amorphous InGaZnO4 of low density (5.24 g/cm³), O atom (bonded to 4 In; to 3 In without the defect; 3.99 Å from the defect) at interstitial H (charge -1; as a hydroxyl; nearest metals Ga at 2.5 Å, In at 2.6 Å, In at 2.8 Å, In at 2.8 Å and In at 3.1 Å)
functional: LAK on r2SCAN geometries
remark: such values missed their lab check; a learned potential made the glass; metals trap two of the electrons, and in HSE06 such forms are almost never as stable as charge +1
¹⁷O quadrupole coupling C_Q (eQV_zz/h): 3.48 MHz